Computed values

Task: estimate the HSE06 ΔSCF on r2SCAN+rVV10 geometries result for a Cl atom (bonded to Cl, and to Hf of the surface) of intact adsorbed Cl2 on hydroxylated (-111) surface of monoclinic HfO2 with 2.3 terminal and 2.3 bridging OH groups per nm² (coverage 0.76 × 10¹⁴ cm⁻²) (remark: its lab check passed, but had no case like this; less sure, as electrons probably drifted into a level that the hole pulls down).
Answer: core-level Cl 2p3/2 binding energy (from the vacuum level of the adsorbate-free surface, calibrated to one measured line) 205.82 eV

Task: estimate the HSE06 ΔSCF on r2SCAN+rVV10 geometries result for a surface Cl atom (bonded to Al of the adsorbate; 2.5 Å above the adsorbate-free surface's top heavy atom) beside reacted AlMe2Cl (split into CH3AlCl2 (with Cl from the slab, with no bond to the surface) and CH3 (on Si)) on Si(100)-(2×1) with the dangling bond of every dimer atom saturated by one Cl (coverage 0.85 × 10¹⁴ cm⁻²) (remark: its lab check passed, but had no case like this; other products may be lower).
Answer: core-level Cl 2p3/2 binding energy (from the vacuum level of the adsorbate-free surface, calibrated to one measured line) 204.59 eV